r2SCAN+rVV10 predicts that Fe9Hf2Zr [No. 166] has a N(E) within ~0.4 eV of EF of 0.491 states/eV per atom, a spin polarization near the Fermi level of -17.24 % and a largest single-site spin moment (m_max) of 2.605 μ_B.

DFT-LDA predicts that Cl substituting for C in Ti2AlC MAX phase [P63/mmc] (1 in 8) has a N(E) within ~0.4 eV of EF of 0.461 states/eV per atom.

r2SCAN+D3(BJ) gives O_i^0 in Al6MoZr [No. 123] (supercell of 32 atoms) a N(E) within ~0.4 eV of EF of 0.303 states/eV per atom.

HSEsol predicts that Ge2Ni5S8Sb [No. 119] (widely separated impurity pair) has a N(E) within ~0.4 eV of EF of 0.505 states/eV per atom.

r2SCAN meta-GGA gives V_Ti^0 in ordered Hf0.5Ti0.5Al2 [No. 216] (supercell of 48 atoms) a N(E) within ~0.4 eV of EF of 0.376 states/eV per atom.

HISS predicts that V_S^0 in As3SSc4 [No. 65] (supercell of 32 atoms) has a N(E) within ~0.4 eV of EF of 0.223 states/eV per atom.

r2SCAN meta-GGA gives Ag_Au in AuPt3 [No. 65] (1-in-8 replacement) a N(E) within ~0.4 eV of EF of 1.085 states/eV per atom.

GAM gives HfCuGe2 [P4/nmm] a N(E) within ~0.4 eV of EF of 0.330 states/eV per atom.